First-principles data

ordered Sr0.25Ca0.75Cu (P3m1, trigonal) by SevenNet-l3i5 (machine-learned potential) => shear modulus (Hill average) 9.73 GPa, Young's modulus (Hill average) 25.74 GPa, elastic constant C11 54.69 GPa, elastic constant C12 34.44 GPa, elastic constant C13 11.17 GPa, elastic constant C33 24.57 GPa
SnHgS2 (P-3m1, trigonal) by PET-OMAD-S (machine-learned potential) => shear modulus (Hill average) 12.61 GPa, Young's modulus (Hill average) 32.48 GPa, elastic constant C11 87.54 GPa, elastic constant C12 24.76 GPa, elastic constant C13 8.14 GPa, elastic constant C33 23.59 GPa
Sc3Ru2Au (P4/mmm) by MACE-MPA-0 (machine-learned potential) => shear modulus (Hill average) 54.90 GPa, Young's modulus (Hill average) 142.8 GPa, elastic constant C11 228.6 GPa, elastic constant C12 66.82 GPa, elastic constant C13 80.35 GPa, elastic constant C33 167.8 GPa
Zn2SnGeO6 (R3, rhombohedral) by SevenNet-l3i5+D3(BJ) (machine-learned potential) => shear modulus (Hill average) 82.60 GPa, Young's modulus (Hill average) 216.0 GPa, highest zone-centre vibration of the computed cell 679.4 cm⁻¹, energy of mixing from ZnSnO3 and ZnGeO3 in the R3c structure 2.566 meV/atom, Poisson's ratio (Hill average) 0.308, longitudinal speed of sound in a polycrystal 6.754 km/s
ordered AlAs0.8Sb0.2 (Imm2, orthorhombic) by r2SCAN => shear modulus (Hill average) 42.12 GPa, Young's modulus (Hill average) 105.6 GPa, Poisson's ratio (Hill average) 0.253, Vickers hardness (empirical estimate) 6.360 GPa, longitudinal speed of sound in a polycrystal 5.763 km/s, transverse speed of sound in a polycrystal 3.314 km/s
Zr3Ta2C5 (C2/m) by MACE-MPA-0 (machine-learned potential) => shear modulus (Hill average) 213.0 GPa, Young's modulus (Hill average) 522.5 GPa, Poisson's ratio (Hill average) 0.227, longitudinal speed of sound in a polycrystal 7.989 km/s, transverse speed of sound in a polycrystal 4.749 km/s, elastic Debye temperature 679.4 K
Zr4Mo4SiGe3 (Pm, monoclinic) by MACE-MPA-0 (machine-learned potential) => shear modulus (Hill average) 94.25 GPa, Young's modulus (Hill average) 240.0 GPa, highest zone-centre vibration of the computed cell 355.3 cm⁻¹, energy of mixing from ZrMoSi and ZrMoGe in the Pnma structure -0.507 meV/atom, Poisson's ratio (Hill average) 0.273, longitudinal speed of sound in a polycrystal 6.186 km/s
Pt4Pd5Ge4 (I4/m, tetragonal) by PET-OMat-S (machine-learned potential) => shear modulus (Hill average) 17.77 GPa, Young's modulus (Hill average) 51.25 GPa, elastic constant C11 146.4 GPa, elastic constant C12 140.3 GPa, elastic constant C13 139.6 GPa, elastic constant C33 216.9 GPa
MgZn2Al3Sb3Te3 (Cm, monoclinic) by PET-OMat-S+D3(BJ) (machine-learned potential) => shear modulus (Hill average) 23.29 GPa, Young's modulus (Hill average) 60.24 GPa, highest zone-centre vibration of the computed cell 315.7 cm⁻¹, energy of mixing from ZnAlSbTe and MgAlSbTe in the R3m structure 1.195 meV/atom, Poisson's ratio (Hill average) 0.293, longitudinal speed of sound in a polycrystal 4.146 km/s
Ca2Zn7Ga (P-4m2, tetragonal) by PET-OMat-S (machine-learned potential) => shear modulus (Hill average) 16.21 GPa, Young's modulus (Hill average) 44.11 GPa, elastic constant C11 66.48 GPa, elastic constant C12 38.81 GPa, elastic constant C13 49.32 GPa, elastic constant C33 72.71 GPa
Cd2TaNbO7 (Cm) by SevenNet-0 (machine-learned potential) => shear modulus (Hill average) 22.44 GPa, Young's modulus (Hill average) 61.96 GPa, highest zone-centre vibration of the computed cell 865.1 cm⁻¹, energy of mixing from Cd2Nb2O7 and Cd2Ta2O7 in the C2/m structure 0.194 meV/atom, Poisson's ratio (Hill average) 0.381, longitudinal speed of sound in a polycrystal 4.532 km/s
CaRhSb2 (R3m, rhombohedral) by PET-OMat-S (machine-learned potential) => shear modulus (Hill average) 17.72 GPa, Young's modulus (Hill average) 48.68 GPa, elastic constant C11 96.71 GPa, elastic constant C12 72.29 GPa, elastic constant C13 48.34 GPa, elastic constant C33 69.85 GPa